DFT results

| Formula | Symmetry | System | Method | Remark | Result |
|---|---|---|---|---|---|
| AuGaS₂ | No. 84 | lattice parameters set to AuAlS₂ values | DFT-r2SCAN | - | calculated band gap 2.9 eV |
| Mo₃PtS₇Te | No. 6 | uniaxial [100] strain of +2.4% | r²SCAN+D3(BJ) | - | cell volume per atom 20 Å^3/atom |
| CoPd₅ | No. 65 | - | r²SCAN-L | doubtful: the cells may be in different spin or electronic states, so their differences needn't come from the stated change | DOS near EF (about ±0.2 eV) 1.161 states/eV per atom; spin polarization near the Fermi level -43.99 %; highest spin magnetic moment among all atomic sites 2.190 Bohr magnetons |
| PbSrBiSbO6 | F-43m | - | DFT-PBEsol | - | wavenumber of the lowest-lying optical phonon at the Brillouin zone centre (negative if imaginary) -199.1 cm^-1; average ε∞ 6.316; zero-frequency electronic refractive index (directional average) 2.513; refractive index difference ne − no 0.000 |